Simulation summary

Calculations on Na2V3Br8 in R-3m with r2SCAN+U+rVV10 shifted to the HSE06 gap yield an energy at which direct absorption first reaches 1 per micrometre of 4.23 eV, a theoretical blueshift of the absorption onset from the bandgap of 0.22 eV, an energy at which direct absorption first reaches 10 per micrometre of 5.51 eV, an optical absorption coefficient for vertical transitions at a wavelength of 589 nm of 0.00 per μm and a theoretical maximum power conversion efficiency of a 0.5 μm thick solar cell from direct absorption of 0.0 %.
With r²SCAN, we obtain for YNiIrSi2 in I-4m2 an yttrium 4d density of states at the Fermi energy per eV per yttrium atom of 0.45, a nickel 3d density of states at the Fermi energy per eV per nickel atom of 0.34, an iridium 5d density of states at the Fermi energy per eV per iridium atom of 0.35 and a silicon 3p density of states at the Fermi energy per eV per silicon atom of 0.18.